Simulation summary

| crystal | space group | system | functional | remark | result |
|---|---|---|---|---|---|
| TiNb2Zn6 | P6/mmm | neutral interstitial H atom (H_i), 27-site supercell | DFT (r2SCAN) | - | density of states within about 0.4 eV of the Fermi energy 0.461 states/eV per atom |
| Ti2AlC MAX phase | P63/mmc | Si substituting for C (SiC), substituted fraction x = 1/8 | hybrid DFT (HSE06) | - | density of states within about 0.4 eV of the Fermi energy 0.300 states/eV per atom |
| Pt3Si(100) surface | Pnma | 13.8 Å slab | DFT (PBEsol) | - | density of states within about 0.2 eV of the Fermi energy 0.391 states/eV per atom |
| Au3Cu8 | C2/m | - | PET-OMat-S (machine-learned potential) | - | atomic volume 13.6 Å³ per atom |
| Pd13Te3 | Fd-3m | Br substituting for Te (BrTe) (site 2 of 2), substituted fraction x = 1/6 | r²SCAN+SOC | - | density of states within about 0.4 eV of the Fermi energy 0.600 states/eV per atom |
| Bi2TeSeS | C2/m | - | DFT (r2SCAN) | doubtful: it includes the strain energy of another functional's geometry | mixing energy relative to Bi2Te2S and Bi2Se2S in the C2/m structure 1.954 meV atom⁻¹ |
| RuIr3Co3 | P63/m | neutral Ru vacancy, 28-atom cell | HISS | - | density of states within about 0.4 eV of the Fermi energy 0.315 states/eV per atom; spin polarisation near the Fermi level 29.90 %; maximum local spin moment 2.362 Bohr magnetons |
| Pt3CuNiAl3 | I4mm | - | PET-OMat-S (machine-learned potential) | - | polycrystalline shear wave velocity 2.112 km s⁻¹; Debye characteristic temperature from elastic data 291.1 K |
| V3Ir4Al8 | Pm-3m | neutral Al interstitial, 30-atom cell, from the pure elements | DFT (LDA) | doubtful: it includes the strain energy of another functional's geometry | defect formation enthalpy ΔHf 0.51 eV |
| Zr2IrPtCu2Al2 | P-4m2 | - | hybrid DFT (HSE06) | - | theoretical band gap 0.00 eV |
| manganese gallium sulfide | I-4 | Sn substituting for Ga (SnGa) (site 1 of 2), substituted fraction x = 1/10 | DFT (PBEsol) | - | total spin magnetic moment of the cell 24 Bohr magnetons; maximum local spin moment 4.152 Bohr magnetons |
| Pt4SSe6Te | P1 | As substituting for S, 1 in 4 | HSE12 | - | density of states within about 0.4 eV of the Fermi energy 0.081 states/eV per atom |